DFT results

Q: What does HSE06 give for Pt substituting for Pd (next to 4 Ag and 8 Pd) in Pd6AuAg (space group P4/mmm) (1 in 24)?
A: The substitution energy is 0.07 eV.

Q: What does r²SCAN+rVV10+SOC give for Cu_Cd in CdHg3STe3 (space group R3m, #160) (1-in-4 replacement) (remark: doubtful: it includes the strain energy of another functional's geometry)?
A: The substitution energy is 0.95 eV.

Q: What does HSE06 give for W substituting for Ti (site 1 of 5) in Ti5Ta3N4 (space group P4mm) (1 in 20)?
A: The substitution energy is 0.40 eV.

Task: estimate the r²SCAN result for Pb substituting for Sn in Rh7Sn (space group Fm-3m) (1 in 4).
Answer: substitution energy 1.39 eV

Task: estimate the r²SCAN+SOC result for Mg_Cu in CaCu2O3 (space group Pmmn, #59) (1-in-16 replacement) (remark: doubtful: it includes the strain energy of another functional's geometry).
Answer: substitution energy -3.64 eV

Q: What does PBEsol give for Cu_Cd (site 2 of 2) in BeCd3O4 (space group Pmn21, #31) (1-in-12 replacement)?
A: The substitution energy is 1.70 eV.

Q: What does PBEsol give for P_Se (next to 6 La) in La4YSe5 (space group I4/mmm, #139) (1-in-25 replacement)?
A: The substitution energy is 0.49 eV.

Q: What does r²SCAN give for Sn_Al in Y2CoAl (space group P4/mmm, #123) (1-in-8 replacement)?
A: The substitution energy is -0.72 eV.

Task: estimate the r²SCAN result for Ga_Si in SrAuSi (space group P-6m2, #187) (1-in-8 replacement).
Answer: substitution energy 0.08 eV

Q: What does OFR2 give for K_Sr in Sr2Pt3AgSb4 (space group C222, #21) (1-in-6 replacement) (remark: doubtful: it includes the strain energy of another functional's geometry)?
A: The substitution energy is 1.59 eV.

Q: What does HSE06 give for V substituting for Si (site 2 of 2) in SiO2 (space group Ibam) (1 in 12)?
A: The substitution energy is 1.61 eV.

Task: estimate the r²SCAN result for Ge substituting for Ga in YCu3Ga2 (space group P63/mmc) (1 in 12).
Answer: substitution energy -0.11 eV

Task: estimate the PBEsol result for Ce_Nb in NbO (niobium monoxide) (space group Pm-3m, #221) (1-in-12 replacement).
Answer: substitution energy 0.32 eV

Q: What does PBEsol give for Ta_Co in CoPt3 (space group Pm-3m, #221) (1-in-8 replacement) (remark: doubtful)?
A: The substitution energy is -2.63 eV.

Task: estimate the HSE06 result for Si_O (site 6 of 8) in BiNbO4 (bismuth niobate) (space group P-1, #2) (1-in-16 replacement).
Answer: substitution energy 6.77 eV

Q: What does HSE06 give for I_Se (next to 1 Nb and 2 Zr) in a sheet of Zr2NbSe6 (1-in-18 replacement) (remark: doubtful: it includes the strain energy of another functional's geometry)?
A: The substitution energy is 0.24 eV.

Q: What does r²SCAN+D3(BJ)-ATM give for Bi substituting for S (site 2 of 3) in PdNb2S6 (space group C2/m) (1 in 18)?
A: The substitution energy is 2.08 eV.

Task: estimate the PBEsol result for Si substituting for C in Hf2ZnC (space group P63/mmc) (1 in 8).
Answer: substitution energy 3.02 eV

Q: What does mBEEF give for Ba_La in LaY2AlC (space group P2/m, #10) (1-in-6 replacement) (remark: doubtful: it includes the strain energy of another functional's geometry)?
A: The substitution energy is 1.85 eV.

Q: What does LDA give for As_Sb in SrCdSbBr (space group R-3m, #166) (1-in-8 replacement) (remark: doubtful: it includes the strain energy of another functional's geometry)?
A: The substitution energy is -0.23 eV.

Q: What does PBEsol give for Li_Mg in MgLaAu4Zn2 (space group R-3m, #166) (1-in-4 replacement) (remark: doubtful)?
A: The substitution energy is 0.02 eV.

Task: estimate the PET-OMAD-S (machine-learned potential) result for Ag_Pt (next to 3 Pt and 3 Te) in mitrofanovite Pt3Te4 (1-in-12 replacement).
Answer: substitution energy 1.09 eV

Q: What does PBEsol give for F_O (next to 2 Ru) in Ba2TiRuO6 (space group P4/mmm, #123) (1-in-18 replacement)?
A: The substitution energy is -0.62 eV.

Q: What does vdW-DF3-opt1 give for As_Ge (site 3 of 3) in ZrCo6Ge6 (space group Immm, #71) (1-in-12 replacement) (remark: doubtful: it includes the strain energy of another functional's geometry)?
A: The substitution energy is 0.23 eV.

Q: What does PBEsol give for P_S (site 4 of 5) in Hg2Zn6S5Se3 (space group P3m1, #156) (1-in-15 replacement)?
A: The substitution energy is 2.05 eV.

Q: What does GAM give for O substituting for P (site 1 of 2) in In3NPAs (space group Cm) (1 in 6) (remark: doubtful: it includes the strain energy of another functional's geometry)?
A: The substitution energy is -1.31 eV.

Q: What does SevenNet-l3i5 (machine-learned potential) give for Pt_Hg in stannite-type Cu2HgGeS4 (1-in-4 replacement)?
A: The substitution energy is 0.85 eV.

Q: What does PET-MAD-S 1.6 (machine-learned potential) give for Sc_Al in AlN (aluminum nitride) (space group P42/mnm, #136) (1-in-32 replacement)?
A: The substitution energy is -0.08 eV.

Q: What does r²SCAN give for As_P (site 3 of 3) in InAl4P3Sb2 (space group Cm, #8) (1-in-9 replacement)?
A: The substitution energy is 0.13 eV.

Q: What does r²SCAN+rVV10 give for Cu substituting for Fe in MnFe2Ni2 (space group R-3m) (1 in 14) (remark: doubtful: it includes the strain energy of another functional's geometry)?
A: The substitution energy is 0.03 eV.

Task: estimate the r²SCAN result for Y substituting for Hf in Hf3VC4 (space group Pm-3m) (1 in 12).
Answer: substitution energy 2.14 eV

Q: What does PET-OMat-S (machine-learned potential) give for Li_Nb in Cr3Si-type Nb3Pt (1-in-24 replacement)?
A: The substitution energy is 1.24 eV.